Calculated properties

Al(N(CH3)2)3 adsorbed on Al-terminated θ-CuAl2(001) precovered with 2.2 hfac per nm², 1.83 nm² cell, hfac: hexafluoroacetylacetonate by RPBE//rev-vdW-DF2 (remark: the same calculation in rev-vdW-DF2 missed its lab check on clean surfaces; the surface itself rearranges; the layer rearranges into a higher form than its reference, and a lower one may exist; the layer has a lower arrangement that the search missed; the search may have missed a lower arrangement of the layer) => binding energy to the surface (negative if bound) 1.63 eV